Simulation summary

hybrid DFT (HSE06) gives V_O defect in amorphous In-Ga-Zn oxide, In/Ga/Zn = 5/1/3 (averaged over 3 sites whose O site has 3 In and 1 Zn neighbours) (remark: a learned potential made the glass; not checked against measurements) a lowest single-hop barrier (charge +2, the vacancy moves) of 0.56 eV.